Computed values

GFN1-xTB (tight binding) predicts that B₂Ga₂Al₃P₇ (space group R3m) has a Hill shear modulus of 40.05 GPa, a Hill Young's modulus EH of 104.2 GPa, an elastic constant C11 of 136.8 GPa, an elastic constant C12 of 67.39 GPa, an elastic constant C13 of 49.45 GPa and an elastic constant C33 of 179.7 GPa. PBEsol predicts that MgZn₄S₄Se (space group R3m) has a Debye characteristic temperature from elastic data of 322.0 K. r2SCAN gives intermetallic Ta₂V₃Ni (space group R3̄m) a DOS near EF (about ±0.2 eV) of 1.088 states/eV per atom. r2SCAN predicts that the zirconium tantalum silicide ZrTaSi (space group I4/mmm) (+1.5% shear strain between [001] and [100]) has a mean nearest-neighbor separation of 2.745 Å, a d_min(Si–first shell) of 2.723 Å and a longest Si bond length in the first coordination shell of 2.806 Å. PBEsol+D3(BJ) gives the cesium potassium calcium hydride CsKCaH₄ (space group I4mm) a theoretical lowest direct bandgap of 2.885 eV. HSE06 predicts that intermetallic TiCuZnIn (space group F4̄3m) (remark: without LO-TO splitting) has a highest phonon wavenumber at q = 0 (without LO–TO splitting) of 212 cm⁻¹. rVV10 gives ScSb₃Se₄Te₂ (space group Cm) an electron band mass of 0.25 m₀. evGW0@r2SCAN gives AlBNP (space group Pmc21) (+3% biaxial strain in the (100) plane) (remark: doubtful: the pseudopotential, basis or grid may have caused an error) a theoretical lowest direct bandgap of 2.070 eV.